We ran rev-vdW-DF2 on NbF2* + H* → NbF* + HF* on Si-terminated NbSi2(10-12) (remark: this method puts whole depositions too far uphill; the surface itself rearranges) and found that its reaction energy for separately adsorbed reactants and products is 1.14 eV. When the TiO2 model cluster Ti(OH)3-OTi(OH)3 at the first transition state of its titanium–oxygen bond cleavage by HF in aqueous medium (3 further explicit waters, etchant at 1 mol/L, a path on which the metal first binds the new group; at this point: Ti-F forms and H transfer) is calculated with B3LYP-D4/C-PCM, the Ti–O distance to the leaving group is 1.819 angstrom, the magnitude of the imaginary vibrational frequency is 56 cm⁻¹, the d(Ti–F) of the forming bond is 2.858 angstrom and the angle of the bond being formed to the leaving-group bond is 76 deg. When an adlayer of CH3 on Ru/Si-terminated CsCl-type RuSi(110) (0.97 nm² cell) is calculated with r²SCAN+rVV10//rev-vdW-DF2 (remark: not checked against measurements; the surface itself rearranges; at best metastable in rev-vdW-DF2; a forced packing, past saturation), the integral adsorption energy per adsorbate at 13.4 nm⁻² (negative if bound) is -0.84 eV. When polar o-phase HfO2 with Zr replacing 25% of the cations plane by plane, in adjacent cation planes normal to its b axis (σ = 0, Hf24Zr8O64 cell, uniform +P → tetragonal → −P switching) is calculated with r²SCAN+rVV10 (remark: this method missed its lab check; real films switch at far lower fields), the forward intrinsic coercive field (maximum-slope estimate from the switching path) is 17.4 MV/cm and the intrinsic Ec from the steepest slope of the path (backward) is 17.4 MV/cm. When interstitial H diffusion in alpha-quartz SiO2 (path: the lowest for long-range travel along one line, charge +1) is calculated with r2SCAN (remark: not checked against measurements), the lowest eigenvalue of the saddle-point elastic dipole tensor relative to the orientation-averaged ground state (positive for lattice expansion) is -7.1 eV, the intermediate principal value of the saddle-point elastic dipole tensor relative to the orientation-averaged ground state (positive = expansive) is 2.7 eV and the max. principal value of the migration dipole tensor, transition state minus orientational average of the ground state (> 0 for expansion) is 6.1 eV. We ran r2SCAN on an In atom (neighbours O at 2.11, 2.11, 2.14, 2.17 and 2.19 Å; H at 2.40 Å; nearest metal In at 3.16 Å; 2.4 Å from the defect) at interstitial H (charge 0; as H on metal; nearest metals In at 2.4 Å, Zn at 2.7 Å, Zn at 2.8 Å, Zn at 3.0 Å and In at 3.1 Å) in In-Ga-Zn oxide (amorphous, 3:1:2 metal atomic ratio) (remark: a learned potential made the glass; the structure isn't a minimum in HSE06; this method's Ga and In couplings were 30 to 70% too small in two measured radicals; the isotropic part lacks core polarization; this form is never the stable one in HSE06) and found that its A_iso(¹¹⁵In) is -208 MHz, its principal ¹¹⁵In hyperfine coupling constant of least magnitude is -205 MHz, its ¹¹⁵In hyperfine coupling tensor principal component (intermediate in magnitude) is -208 MHz and its ¹¹⁵In hyperfine interaction along the principal axis of strongest coupling is -211 MHz. When O interstitial in amorphous In-Ga-O (In:Ga = 3:1) (site relaxing to a peroxide at q = 0, first O: d(O–In) = 2.11, 2.13 Å, second O: d(O–In) = 2.12 Å, d(O–Ga) = 2.14 Å) is calculated with HISS (remark: a learned potential made the glass; not checked against measurements, and a related check on crystals missed; a single hole may be bound too weakly; one site in one model; includes a lasting rearrangement of the glass), the (0/1−) level's depth below the conduction band minimum is 0.26 eV and the (0/1−) level relative to the valence band maximum is 2.93 eV. When the etch step F2(g) → F (on the site's neighbour H) + F (on the site's own Si), with the surface's Si-H parted, which frees HF (the first reaction of F2 near the Si-Si back bond of (*Si)(*SiH)2SiH) on H-terminated Si(110) (one H per surface Si atom) (cell area 1.25 nm²) is calculated with r²SCAN+rVV10 (remark: not checked against measurements), the ΔE_rxn from isolated reactants to product is -6.78 eV. We ran PBE0-D3(BJ) on the gas-phase reaction Sn(dmamp)2 + HF → SnF(dmamp) + Hdmamp (dmamp: 1-dimethylamino-2-methyl-2-propoxo) (remark: not checked against measurements; the saddle lies below the separated products; the reactants first form a complex; the barrier from the reactants' complex may be much higher) and found that its one-step enthalpic barrier at 298 K, measured from the isolated reactants is -33.3 kJ/mol and its ΔS_act at 298 K, 1 bar (one step, reactants at infinite separation) is -149 J/(mol K). When vacancy-mediated migration of Rh in ScAl3 [No. 221] (substitutional on the Al site, paired with an Al vacancy, chemical potentials limited by the elemental phases or spontaneous vacancy formation, competing compounds neglected) is calculated with PBEsol on r²SCAN geometries (remark: the same calculation in r2SCAN missed its lab check; diffusion in real samples may be far faster), the activation energy for diffusion including vacancy formation in the aluminum-rich limit is 3.35 eV and the activation energy for diffusion including vacancy formation in the scandium-rich limit is 2.72 eV. We ran r2SCAN on interstitial Sc in AlSc [No. 221] (remark: not checked against measurements; its lowest form is Sc on Al's site plus Al interstitial; a lower path may exist; uses lower magnetic states in which it wasn't relaxed) and found that its migration activation volume is -5.6 Å3, its Vineyard attempt frequency is 140 THz and its magnitude of the unstable-mode frequency at the saddle point is 3.0 THz. When antipolar orthorhombic (Pbca) Hf0.5Zr0.5O2 with Mg on 3.12% of the cation sites and compensating vacancies on 1.56% of the O sites (clamped to the polar phase's (111) plane at 0% biaxial strain, in its own lowest orientation, one quasi-random Zr16Hf15MgO63 cell) is calculated with HSE06 on r²SCAN+rVV10 geometries (remark: not checked against measurements), the energy relative to the polar o-phase (Pca2_1) film is -6.6 meV per formula unit. We ran scalar-relativistic CCSD(T) on an isolated P⁰–Ni⁰ atom pair (energies in the center-of-mass system, collision at zero impact parameter, lowest state found) (remark: not checked against measurements) and found that its closest-approach distance at 10 eV is 1.318 angstrom, its closest-approach distance at 30 eV is 1.110 angstrom, its closest-approach distance at 100 eV is 0.876 angstrom, its closest-approach distance at 300 eV is 0.682 angstrom, its closest-approach distance at 1000 eV is 0.4659 angstrom and its closest-approach distance at 3000 eV is 0.3117 angstrom. We ran rev-vdW-DF2 on the AlPd(201) surface [No. 198] (outer planes as cut: Pd/Pd/Pd/Pd at depths of 0.0/0.2/0.6/0.8 Å) (remark: not checked against measurements) and found that its electron work function is 4.57 eV. We ran PBE0-D3(BJ)/SMD//B3LYP-D4 with no outer waters and a literature proton hydration energy on the aqueous half-reaction [Cu(C2H3O2)2(H2O)3] + e⁻ ⇌ [Cu(C2H3O2)2]⁻ + 3 H2O (ligand, in any protonation state: acetate) (remark: the same calculation in ωB97M-V/SMD missed its lab check; the method's mean absolute error on like measurements is 0.38 V) and found that its standard redox potential (vs. SHE) is 0.21 V. We ran r²SCAN on HSE06 geometries on the F-F pair (F_O–F_O) in monoclinic HfO2 (charge -1, spin 1/2, on the O site with 3 Hf at a mean 2.08 Å and the O site with 3 Hf at a mean 2.08 Å, about C1 symmetry, nucleus: Hf with 5 O at 2.05 to 2.60 Å and 1 F at 2.23 Å, with the most spin) and found that its spin-up minus spin-down electron count in the atom's Voronoi cell is 0.330 electrons.